Y3TaO7 (#20)
functional: revTPSS
calculated band gap: 3.63 eV

HfZrN2 (#187)
functional: PBE
energy of formation: -1.80 eV/atom